DFT results

rev-vdW-DF2 run on AlH(dmap) adsorbed on Cu(111), dmap: 1-dimethylamino-2-propoxide (remark: this method missed its lab check) finished: reaction energy of formation from solid aluminum and the gases CH₄, H₂O, NH₃ and H₂ = 2.06 eV
r2SCAN run on fluorine interstitial in melt-quenched amorphous InGaZnO₄ (3 K/ps), fluoride site in the -1 state, F–cation distances 1.99 Å (Ga) and 2.19 Å (In), EF at the CB edge, ref. ½F₂ (remark: a learned potential made the glass; not checked against measurements; one site in one model) finished: energy required to form the defect in charge state -1 = -3.55 eV
rev-vdW-DF2 run on CNC(CH3)NC adsorbed on Co/Si-terminated CoSi(100) (remark: this method missed its lab check) finished: ΔEf (vs. CH₄(g), NH₃(g), H₂(g)) = 6.21 eV
optB88-vdW//rev-vdW-DF2 run on AlH₃I* on Mo(110) (remark: the same calculation in rev-vdW-DF2 missed its lab check; some starts fell apart, so it may be short-lived) finished: formation energy (reference species: Al(s), HI(g), H₂(g)) = -3.78 eV